[binary-encounter-Bethe (BEB) theory on G0W0 levels//ωB97X-D3(BJ)] gaseous InBr3(thf), name: tribromo(tetrahydrofuran)indium (remark: not checked against measurements): total electron-impact ionization cross section at 100 eV = 27.6 Å², total electron-impact ionization cross section at 200 eV = 21.7 Å², total electron-impact ionization cross section at 500 eV = 12.7 Å², total electron-impact ionization cross section at 1000 eV = 7.71 Å²
[binary-encounter-Bethe (BEB) theory on G0W0 levels//ωB97X-D3(BJ)] gaseous PtCl(CO), name: carbonylchloroplatinum (remark: not checked against measurements): total electron-impact ionization cross section at 100 eV = 12.6 Å², total electron-impact ionization cross section at 200 eV = 10.2 Å², total electron-impact ionization cross section at 500 eV = 6.14 Å², total electron-impact ionization cross section at 1000 eV = 3.75 Å²
[binary-encounter-Bethe (BEB) theory on G0W0 levels//ωB97X-D3(BJ)] gaseous SiHBr3, name: tribromosilane (remark: not checked against measurements): total electron-impact ionization cross section at 100 eV = 14.7 Å², total electron-impact ionization cross section at 200 eV = 10.9 Å², total electron-impact ionization cross section at 500 eV = 6.04 Å², total electron-impact ionization cross section at 1000 eV = 3.57 Å²
[binary-encounter-Bethe (BEB) theory on G0W0 levels//ωB97X-D3(BJ)] gaseous CF3, name: trifluoromethyl radical (remark: not checked against measurements): total electron-impact ionization cross section at 100 eV = 5.01 Å², total electron-impact ionization cross section at 200 eV = 4.70 Å², total electron-impact ionization cross section at 500 eV = 3.16 Å², total electron-impact ionization cross section at 1000 eV = 2.03 Å²
[binary-encounter-Bethe (BEB) theory on G0W0 levels//ωB97X-D3(BJ)] gaseous GeH3(OSiMe3), name: (trimethylsiloxy)germane (remark: not checked against measurements): total electron-impact ionization cross section at 100 eV = 18.3 Å², total electron-impact ionization cross section at 200 eV = 14.2 Å², total electron-impact ionization cross section at 500 eV = 8.20 Å², total electron-impact ionization cross section at 1000 eV = 4.93 Å²
[binary-encounter-Bethe (BEB) theory on G0W0 levels//ωB97X-D3(BJ)] gaseous Sc(OAc)3, name: tris(acetato)scandium (remark: not checked against measurements): total electron-impact ionization cross section at 100 eV = 26.2 Å², total electron-impact ionization cross section at 200 eV = 22.1 Å², total electron-impact ionization cross section at 500 eV = 13.6 Å², total electron-impact ionization cross section at 1000 eV = 8.40 Å²
[binary-encounter-Bethe (BEB) theory on G0W0 levels//ωB97X-D3(BJ)] gaseous SiF3(SH), name: trifluoro(sulfanyl)silane (remark: not checked against measurements): total electron-impact ionization cross section at 100 eV = 9.06 Å², total electron-impact ionization cross section at 200 eV = 7.78 Å², total electron-impact ionization cross section at 500 eV = 4.89 Å², total electron-impact ionization cross section at 1000 eV = 3.05 Å²
[binary-encounter-Bethe (BEB) theory on G0W0 levels//ωB97X-D3(BJ)] gaseous MgH(OH), name: hydrido(hydroxo)magnesium (remark: not checked against measurements): total electron-impact ionization cross section at 100 eV = 5.22 Å², total electron-impact ionization cross section at 200 eV = 4.06 Å², total electron-impact ionization cross section at 500 eV = 2.36 Å², total electron-impact ionization cross section at 1000 eV = 1.43 Å²
[binary-encounter-Bethe (BEB) theory on G0W0 levels//ωB97X-D3(BJ)] gaseous TiCl3(NCO), name: trichloro(isocyanato)titanium (remark: not checked against measurements): total electron-impact ionization cross section at 100 eV = 17.2 Å², total electron-impact ionization cross section at 200 eV = 13.8 Å², total electron-impact ionization cross section at 500 eV = 8.21 Å², total electron-impact ionization cross section at 1000 eV = 5.00 Å²
[binary-encounter-Bethe (BEB) theory on G0W0 levels//ωB97X-D3(BJ)] gaseous GaCl3(py), name: trichloro(pyridine)gallium (remark: not checked against measurements): total electron-impact ionization cross section at 100 eV = 24.5 Å², total electron-impact ionization cross section at 200 eV = 19.6 Å², total electron-impact ionization cross section at 500 eV = 11.7 Å², total electron-impact ionization cross section at 1000 eV = 7.20 Å²
[binary-encounter-Bethe (BEB) theory on G0W0 levels//ωB97X-D3(BJ)] gaseous WF5(NEtMe), name: (ethylmethylamido)pentafluorotungsten (remark: not checked against measurements): total electron-impact ionization cross section at 100 eV = 20.1 Å², total electron-impact ionization cross section at 200 eV = 17.5 Å², total electron-impact ionization cross section at 500 eV = 11.1 Å², total electron-impact ionization cross section at 1000 eV = 6.93 Å²
[binary-encounter-Bethe (BEB) theory on G0W0 levels//ωB97X-D3(BJ)] gaseous NiHBr, name: bromohydridonickel (remark: not checked against measurements): total electron-impact ionization cross section at 100 eV = 7.78 Å², total electron-impact ionization cross section at 200 eV = 6.45 Å², total electron-impact ionization cross section at 500 eV = 4.07 Å², total electron-impact ionization cross section at 1000 eV = 2.58 Å²
[binary-encounter-Bethe (BEB) theory on G0W0 levels//ωB97X-D3(BJ)] gaseous AlMe2F, name: fluorodimethylaluminium (remark: not checked against measurements): total electron-impact ionization cross section at 100 eV = 9.89 Å², total electron-impact ionization cross section at 200 eV = 7.97 Å², total electron-impact ionization cross section at 500 eV = 4.73 Å², total electron-impact ionization cross section at 1000 eV = 2.88 Å²
[binary-encounter-Bethe (BEB) theory on G0W0 levels//ωB97X-D3(BJ)] gaseous SnMeBr3, name: tribromo(methyl)tin (remark: not checked against measurements): total electron-impact ionization cross section at 100 eV = 18.1 Å², total electron-impact ionization cross section at 200 eV = 13.5 Å², total electron-impact ionization cross section at 500 eV = 7.50 Å², total electron-impact ionization cross section at 1000 eV = 4.45 Å²
[binary-encounter-Bethe (BEB) theory on G0W0 levels//ωB97X-D3(BJ)] gaseous AlMe2(OH), name: hydroxodimethylaluminium (remark: not checked against measurements): total electron-impact ionization cross section at 100 eV = 11.1 Å², total electron-impact ionization cross section at 200 eV = 8.74 Å², total electron-impact ionization cross section at 500 eV = 5.09 Å², total electron-impact ionization cross section at 1000 eV = 3.08 Å²
[binary-encounter-Bethe (BEB) theory on G0W0 levels//ωB97X-D3(BJ)] gaseous TiOBr2, name: dibromooxotitanium (remark: not checked against measurements): total electron-impact ionization cross section at 100 eV = 12.6 Å², total electron-impact ionization cross section at 200 eV = 9.86 Å², total electron-impact ionization cross section at 500 eV = 5.76 Å², total electron-impact ionization cross section at 1000 eV = 3.49 Å²
[binary-encounter-Bethe (BEB) theory on G0W0 levels//ωB97X-D3(BJ)] gaseous SiH3(vinyl), name: vinylsilane (remark: not checked against measurements): total electron-impact ionization cross section at 100 eV = 9.17 Å², total electron-impact ionization cross section at 200 eV = 6.99 Å², total electron-impact ionization cross section at 500 eV = 3.97 Å², total electron-impact ionization cross section at 1000 eV = 2.37 Å²
[binary-encounter-Bethe (BEB) theory on G0W0 levels//ωB97X-D3(BJ)] gaseous LaCl3(AsH3), name: (arsine)trichlorolanthanum (remark: not checked against measurements): total electron-impact ionization cross section at 100 eV = 20.2 Å², total electron-impact ionization cross section at 200 eV = 15.2 Å², total electron-impact ionization cross section at 500 eV = 8.55 Å², total electron-impact ionization cross section at 1000 eV = 5.09 Å²
[binary-encounter-Bethe (BEB) theory on G0W0 levels//ωB97X-D3(BJ)] gaseous SiF3(OSiMe3), name: trifluoro(trimethylsiloxy)silane (remark: not checked against measurements): total electron-impact ionization cross section at 100 eV = 18.6 Å², total electron-impact ionization cross section at 200 eV = 15.6 Å², total electron-impact ionization cross section at 500 eV = 9.54 Å², total electron-impact ionization cross section at 1000 eV = 5.89 Å²
[binary-encounter-Bethe (BEB) theory on G0W0 levels//ωB97X-D3(BJ)] gaseous SnH3(NCO), name: trihydrido(isocyanato)tin (remark: not checked against measurements): total electron-impact ionization cross section at 100 eV = 9.30 Å², total electron-impact ionization cross section at 200 eV = 7.42 Å², total electron-impact ionization cross section at 500 eV = 4.38 Å², total electron-impact ionization cross section at 1000 eV = 2.66 Å²
[binary-encounter-Bethe (BEB) theory on G0W0 levels//ωB97X-D3(BJ)] gaseous AlMe2(OEt), name: ethoxodimethylaluminium (remark: not checked against measurements): total electron-impact ionization cross section at 100 eV = 16.7 Å², total electron-impact ionization cross section at 200 eV = 13.1 Å², total electron-impact ionization cross section at 500 eV = 7.64 Å², total electron-impact ionization cross section at 1000 eV = 4.61 Å²
[binary-encounter-Bethe (BEB) theory on G0W0 levels//ωB97X-D3(BJ)] gaseous ReO2F, name: fluorodioxorhenium (remark: not checked against measurements): total electron-impact ionization cross section at 100 eV = 8.63 Å², total electron-impact ionization cross section at 200 eV = 7.51 Å², total electron-impact ionization cross section at 500 eV = 4.77 Å², total electron-impact ionization cross section at 1000 eV = 2.98 Å²